Computed values

## monoclinic Cu4AlGaS6 (Cm, #8), (001)-plane biaxial strain: -1.2%
PBEsol results
electronic DOS in a window of about ±0.4 eV centered on the Fermi energy: 0.483 states/eV per atom
strain energy Es: 2.495 meV atom⁻¹
average in-plane stress (tensile positive): -1.877 GPa

## tetragonal TiTaNb2Ge2 (P4mm, #99)
HSE06 results
electronic DOS in a window of about ±0.4 eV centered on the Fermi energy: 0.338 states/eV per atom

## tetragonal VRh2Sn (I4/mmm, #139)
rSCAN results
electronic DOS in a window of about ±0.4 eV centered on the Fermi energy: 0.686 states/eV per atom
spin polarisation of the electronic states near the Fermi level: 57.14 %
maximum site-projected spin moment: 1.703 μ_B

## monoclinic Hf2Zr2Se5Te3 (Pm, #6)
HSE06+D3(BJ) results
electronic DOS in a window of about ±0.4 eV centered on the Fermi energy: 0.110 states/eV per atom

## cubic In4Sb3N (P-43m, #215)
PBEsol results
electronic DOS in a window of about ±0.4 eV centered on the Fermi energy: 0.408 states/eV per atom
E_mix (ref. InSb and InN, both F-43m): 189.5 meV atom⁻¹

## rhombohedral TiNb3Cu2Al6 (R3m, #160)
PBEsol results
electronic DOS in a window of about ±0.4 eV centered on the Fermi energy: 0.524 states/eV per atom
highest Γ-point phonon frequency of the simulation cell: 542.2 cm⁻¹
E_mix (ref. Nb2CuAl3 and Ti2CuAl3, both R-3m): 3.214 meV atom⁻¹

## trigonal HfMn2Pt9 (P-3m1, #164)
HSE06 results
electronic DOS in a window of about ±0.4 eV centered on the Fermi energy: 0.458 states/eV per atom
spin polarisation of the electronic states near the Fermi level: 3.61 %
maximum site-projected spin moment: 4.407 μ_B

## VCrNbC3 (C2)
HSE06 results
electronic DOS in a window of about ±0.4 eV centered on the Fermi energy: 0.203 states/eV per atom
spin polarisation of the electronic states near the Fermi level: -21.78 %
maximum site-projected spin moment: 2.540 μ_B

## Zn3Al (P-1)
HISS results
electronic DOS in a window of about ±0.4 eV centered on the Fermi energy: 0.241 states/eV per atom

## monoclinic Y2AgF8 (C2/m, #12)
optB88-vdW results
electronic DOS in a window of about ±0.4 eV centered on the Fermi energy: 0.233 states/eV per atom

## monoclinic CuGe2As3 (Cc, #9), keeping the CuSn2As3 lattice
vdW-DF3-opt2 results
electronic DOS in a window of about ±0.4 eV centered on the Fermi energy: 0.196 states/eV per atom

## ScAgAl (Amm2)
SOGGA results
electronic DOS in a window of about ±0.4 eV centered on the Fermi energy: 0.692 states/eV per atom